Computed values

SiH2I2 adsorbed on Ni-terminated δ-Ni2Si(100) (axes b < a < c)
functional: optB88-vdW//rev-vdW-DF2
remark: the same calculation in rev-vdW-DF2 missed its lab check on binding energies; an adsorbate has partly split; some starts fell apart, so it may be short-lived
harmonic-oscillator adsorption free energy at 10 Pa, 200 °C: -1.17 eV
harmonic-oscillator adsorption free energy at 10 Pa, 300 °C: -0.90 eV
harmonic-oscillator adsorption free energy at 10 Pa, 400 °C: -0.63 eV

gaseous Ge(allyl)Cl3⁻, doublet, anion of: (allyl)trichlorogermane
functional: ωB97X-D3(BJ)
zero-point vibrational energy (ZPVE): 2.010 eV

clean cobalt (0001) surface, ordered monolayer of the phosphonic acid C8H19O3P (R-PO(OH)2 → RPO3* + H2, R = octyl), coverage 3.17 molecules nm⁻², 1 per surface cell
functional: BEEF-vdW on rev-vdW-DF2 geometries
remark: this kind of calculation missed its lab check; such changes were mostly too negative
change in work function after coating (Δφ): -0.92 eV

W_Si defect 2.5 Å beneath the Ni/Si-terminated (111) surface of NiSi, indexed with b < a < c
functional: r2SCAN+rVV10 on rescaled rev-vdW-DF2 geometries
remark: the same calculation in rev-vdW-DF2 missed its lab check on pure metals; a whole plane shifted sideways, so it may depend on the slab's size
substitutional formation energy E_form (W supplied by solid tungsten, Si removed to solid silicon): 2.60 eV
ΔE_seg (this site minus the equivalent site at 4.9 Å depth): -0.54 eV

underdense amorphous InGaZnO4 of density 5.53 g/cm³, Ga atom (bonded to 4 O; 2.08 Å from the defect) at an O vacancy (charge +2; the missing O was bonded to 1 In, 2 Ga and 1 Zn; nearest metals Ga at 2.1 Å, Ga at 2.2 Å, In at 2.5 Å, Zn at 2.8 Å and Ga at 3.7 Å)
functional: DFT (r2SCAN)
remark: such values missed their lab check; a learned potential made the glass
quadrupole interaction constant C_Q of the ⁷¹Ga nucleus: 24.6 MHz
quadrupole asymmetry parameter η: 0.41

Ta-substituted 2H-MoSe2 (P63/mmc, 12.5% of the Mo sublattice, 2.0×10²¹ dopants/cm³), layered bulk, neutral dopants in a periodic supercell, undoped r2SCAN+rVV10 lattice parameters, without SOC
functional: HSE06 on r2SCAN+rVV10 geometries
remark: this method missed its lab check; the sampled k-points may miss some valleys
optical effective mass of the undoped host with the same number of holes in a jellium background: 0.940 m_0
unscreened plasma energy of the undoped host at the same hole concentration with a jellium background: 1.72 eV

BNB adsorbed on Ir(111)
functional: rev-vdW-DF2
nearest-neighbour B_ads–Ir_surf distance: 2.13 Å
nearest-neighbour N_ads–Ir_surf distance: 2.20 Å
length of the B–N bond in the adsorbed state: 1.42 Å

alpha-quartz SiO2 [P3221], C on O's site, net spin 1 μB at charge +1 and 2 μB at charge 0, in a metastable form at charge 0
functional: DFT (r2SCAN)
remark: one charge is never the lowest (negative U); one vibration describes it poorly; from an extrapolated curve; such values missed their lab check
Huang–Rhys factor in charge state 0, starting from the geometry of charge state +1: 150

a-HfO2 (6.7 OH/nm²), benzaldehyde adsorbed, A = 1.19 nm² per cell
functional: optB88-vdW//r2SCAN+rVV10
remark: not checked against measurements; one patch of a glass that a learned potential made
adsorption energy for molecular (undissociated) adsorption, negative if favorable: -1.40 eV

rhombohedral lithium tantalate [R3c], LiNbO3-type, uniaxial tension along [10-10], other stress components relaxed
functional: DFT (r2SCAN)
length of the most stretched Li–O bond at 0% tensile strain: 2.034 Å
length of the most stretched Li–O bond at 1% tensile strain: 2.050 Å
length of the most stretched Li–O bond at 2.5% tensile strain: 2.075 Å
length of the most stretched Li–O bond at 5% tensile strain: 2.133 Å
length of the most stretched Li–O bond at 7.5% tensile strain: 2.215 Å
length of the most stretched Li–O bond at 8.8% tensile strain: 2.283 Å

hydroxylated α-Al2O3(0001) (15.3 bridging OH/nm²), O atom (bonded to C and Hf) of intact adsorbed Hf(OMe)4, adsorbed at an areal density of 0.73/nm²
functional: PBEsol ΔSCF on r2SCAN+rVV10 geometries
remark: its lab check passed, but had no case like this
binding energy E_b of the oxygen 1s level with respect to the vacuum level of the surface without adsorbates (calibrated to one measured line): 534.68 eV
ΔBE(O 1s) vs. the substrate peak: 0.34 eV

the reaction CH3N(CH3)CCH2* → CH3N(CH3)CCH* + H* on Al/Ni-terminated NiAl(110)
functional: optB88-vdW//rev-vdW-DF2
remark: the same calculation in rev-vdW-DF2 missed its lab check
activation energy (E_a) relative to the adsorbed reactant state: 0.90 eV

RhSi [Pnma], antisite disorder, long-range order parameter 0.90, where 1 is ordered and 0 random
functional: DFT-PBEsol
remark: a cell changed shape, which a film might not allow
d_min(Rh–Rh): 2.49 Å
shortest Rh–Si distance: 2.22 Å
d_min(Si–Si): 2.37 Å

cubic molybdenum [Im-3m], freestanding 2.9 nm (110) film, thickness 13 ML, temperature 300 K, current direction [001]
functional: PBEsol + non-self-consistent spin-orbit coupling on rescaled r2SCAN geometries
remark: not checked against measurements
ballistic electrical conductance per unit width with a rigid -0.2 eV shift of the Fermi level: 46.1 G₀/nm
ballistic electrical conductance per unit width with a rigid -0.1 eV shift of the Fermi level: 47.8 G₀/nm
ballistic electrical conductance per unit width with a rigid +0.1 eV shift of the Fermi level: 51.2 G₀/nm
ballistic electrical conductance per unit width with a rigid +0.2 eV shift of the Fermi level: 54.8 G₀/nm

gas-phase dissociation MoOCl(NEt2)⁺ → MoO(NEt2)⁺ (rearranged) + Cl
functional: ωB97M-V//ωB97X-D3(BJ)
remark: not checked against measurements
energy of dissociation at 0 K: 3.77 eV

CCHCHCHCC adsorbed on Al-terminated RuAl(100)
functional: rev-vdW-DF2
nearest-neighbour C_ads–Al_surf distance: 1.91 Å
nearest-neighbour C_ads–Ru_surf distance: 2.19 Å
maximum C-C bond length within the adsorbate: 1.48 Å
longest C–H bond in the adsorbed species: 1.10 Å

bare Rh(111) surface, surface Rh atom (bonded to 9 Rh, and to 2 C of the adsorbate; 0.1 Å above the adsorbate-free surface's top heavy atom; one of 2 alike) beside intact adsorbed aniline, adsorbed at an areal density of 1.01/nm²
functional: PBEsol ΔSCF on r2SCAN+rVV10 geometries
remark: its lab check passed, but had no case like this
Rh 3d5/2 binding energy (referenced to the Fermi level, calibrated to one measured line): 307.14 eV
ΔBE(Rh 3d5/2) vs. the substrate peak: -0.08 eV

self-trapped-hole peroxide state (q = +2) in a-In-Ga-Zn-O with In:Ga:Zn = 3:1:1, on atoms within a few Å of an O site at the VBM, initial bond lengths O–Zn 1.93 Å and O–In 2.15, 2.22, 2.26 Å
functional: HSE06 (relaxed in HSE06)
remark: a learned potential made the glass; not checked against measurements, and a related check on crystals missed; one site in one model; includes a lasting rearrangement of the glass
effective correlation energy U_eff: -0.99 eV

diamond cubic Si [Fd-3m], interstitial Si, charge +1, spin 1/2, about C3v symmetry, nucleus: Si with 4 Si at 2.35 to 2.36 Å, 5.68 Å from the atom with the most spin, mean of 3 alike
functional: DD-PBE0 on HSE06 geometries
remark: this charge is never the stable one
N↑ − N↓ in the atom's Voronoi cell: 0.003 electrons

free-standing (011) slab of monoclinic (P21/c) Hf0.5Zr0.5O2 with 16 cation layers, Hf planes alternating with Zr planes, no capping or adsorbates
functional: r2SCAN+rVV10
remark: not checked against measurements
d_1,2 (cation layers numbered from the higher-E_vac surface): 1.260 Å
d_2,3 (cation layers numbered from the higher-E_vac surface): 2.281 Å
d_3,4 (cation layers numbered from the higher-E_vac surface): 1.496 Å
d_4,5 (cation layers numbered from the higher-E_vac surface): 2.161 Å
d_5,6 (cation layers numbered from the higher-E_vac surface): 1.530 Å
d_6,7 (cation layers numbered from the higher-E_vac surface): 2.147 Å

five-coordinate site of GaF3(01-12), reaction Ga(CH3)2* + F* + Al(CH3)3(g) → Ga(CH3)3* + AlF(CH3)2(g) at a top Ga atom (originally bonded to 5 F), surface area of 2.01 nm² per cell
functional: HSE06-D3(BJ)//r2SCAN+rVV10
remark: not checked against measurements; a state may be metastable
ΔE_uptake of the ligand: -0.11 eV

pristine Ru(0001), reaction Ru(tmm)(CO)3 → Ru(tmm)(CO)2* + CO* (Ru(tmm)(CO)3 = tricarbonyl(trimethylenemethane)ruthenium) at a full inhibitor layer of thiophene (bound by thiophene → C4H4S*; 2.5 per nm²), 10 Pa gas pressure, 1.57 nm² cell
functional: transition-state theory on optB88-vdW//r2SCAN+rVV10
remark: not checked against measurements; an unconfirmed saddle; with estimated vibrations
Arrhenius E_a of the reaction from the adsorbed state at 250 °C: 0.69 eV
log10 of the first-order rate constant for reaction of the adsorbed species, in s⁻¹, at 250 °C: 5.8
log10(k_−1/s⁻¹) for the reverse step at 250 °C: -0.6
log10 of forward reaction events per site per second at 250 °C, disregarding the reverse reaction: 0.1

aqueous complex formation ([Pb(H2O)6]^2+ + C6H4N3^- = [Pb(C6H4N3)(H2O)5]^+ + H2O), ligand, in any protonation state: benzotriazole
functional: r2SCAN-D4/SMD//B3LYP-D4 with no outer waters
remark: the same calculation in ωB97M-V/SMD missed its lab check; the method's mean absolute error on like measurements is 8.8 log units
common logarithm of the equilibrium binding constant at 25 °C: 6.1

amorphous In2O3 (a-In2O3), O atom (bonded to 4 In at 2.09 to 2.23 Å), pristine, quenched model 4
functional: r2SCAN with semicore states
remark: such values missed their lab check; a learned potential made the glass; the sign means little, as η is near 1
¹⁷O quadrupole coupling C_Q (eQV_zz/h): 0.87 MHz

the gas-phase dissociation InBr3(py) → InBr3 + pyridine, py: pyridine
functional: B2GP-PLYP-D3(BJ)//ωB97X-D3(BJ)
remark: not checked against measurements
dissociation energy at 0 K: 1.41 eV

TiN(111) with a complete O monolayer at the would-be N positions and 1/3 ML of H bound to O, surface O atom (bonded to 3 Ti; accepting an H bond from F; 0.1 Å below the adsorbate-free surface's top heavy atom) beside reacted ClF3 (split into Cl (on Ti), 2 × F (on Ti) and HF (with H from the slab, with no bond to the surface)), adsorbed at an areal density of 1.08/nm²
functional: r2SCAN on r2SCAN+rVV10 geometries
remark: an idealized termination; other products may be lower
ground-state Bader charge of O: -1.22 e
Bader charge on O in the core-hole state, including the charge of the hole: -0.80 e

metathesis reaction SiHCl3 + AlH3 → SiH2Cl2 + AlH2Cl in the gas phase
functional: ωB97M-V//ωB97X-D3(BJ)
remark: not checked against measurements
enthalpy change of the reaction at 298 K: -68.3 kJ mol⁻¹
Gibbs free energy of the products relative to the reactants at 100 °C and 1 bar: -75.2 kJ mol⁻¹
Gibbs free energy of the products relative to the reactants at 200 °C and 1 bar: -77.0 kJ mol⁻¹
Gibbs free energy of the products relative to the reactants at 300 °C and 1 bar: -78.7 kJ mol⁻¹
Gibbs free energy of the products relative to the reactants at 400 °C and 1 bar: -80.4 kJ mol⁻¹

silicon (amorphous, hydrogenated, 10 at.% H, cell formula H12Si108), reaction Si-Si + H2 → Si-H + H-Si of one molecule with one Si-Si bond, at one 2.37 Å bond picked for a low transition state, with the attacked Si bonded to 4 Si, and the leaving Si to 4 Si at angles of 84°, 121° and 131° to the bond, at the transition state
functional: r2SCAN+rVV10
remark: a learned potential made the glass; other bonds change too; the highest of 2 saddles; a higher saddle may lie on the way
imaginary-mode wavenumber with the rest of the host held rigid: 71 cm^-1
attacked silicon to leaving silicon distance: 2.40 Å
r(Si_attacked–H_mol) for the molecule's attacking atom: 1.70 Å
r(attacking H···transferred H): 0.98 Å
r(leaving Si···transferred H): 3.02 Å

dissociative ionization of gaseous MgI by electron impact to form Mg⁺ + I + 2 e⁻
functional: ωB97M-V//ωB97X-D3(BJ)
remark: not checked against measurements
thermochemical threshold at 0 K: 9.37 eV

monoclinic P21/c ZrO2 co-doped with In (12.5%) and Nb (12.5%) on the cation sublattice, fully relaxed, single Zr24In4Nb4O64 SQS
functional: DFT (LDA)
remark: not checked against measurements
one third of the trace of the optical dielectric tensor: 5.47

P21/c Hf0.5Zr0.5O2 with 3.12% of the cations replaced by C, fully relaxed, single Zr16Hf15CO64 SQS
functional: DFT-PBEsol
mean strain-clamped static permittivity, electronic plus ionic: 18.7
minimum principal static dielectric constant (clamped, constant strain): 15.9
median principal value of the static relative permittivity tensor, constant strain: 19.5
largest principal static relative permittivity ε^S: 20.7

hexagonal palladium silicide [P-62m], vacancies created by randomly removing Pd atoms, 18% of Pd sites, equivalent to 12.2 per 100 total lattice sites
functional: LDA on PBEsol geometries
remark: a cell changed shape, which a film might not allow
N(E_F): 0.24 states/(eV atom)